DFT results

AlB3N4 in Pm, -2% strain applied along the [100] axis by rev-vdW-DF2 → atomic volume 7.5 A^3/atom